{"formula": "4H-SiC", "case": "Rh(i), 4H polytype, charge +2, spin 1/2, about Cs symmetry, nucleus: Rh with 6 C at 2.16 to 2.32 Å and 5 Si at 2.16 to 2.63 Å, part of the defect and with the most spin", "xc": "HSE06", "remark": "transition-metal guests' couplings missed their lab check; the orbital term is left out, and may be large", "principal ¹⁰³Rh hyperfine value (smallest in size) [MHz]": 3.70, "principal ¹⁰³Rh hyperfine value (middle in size) [MHz]": 59.0, "principal ¹⁰³Rh hyperfine value (largest in size) [MHz]": 59.5, "core-polarization part of the isotropic ¹⁰³Rh hyperfine coupling [MHz]": 11.9}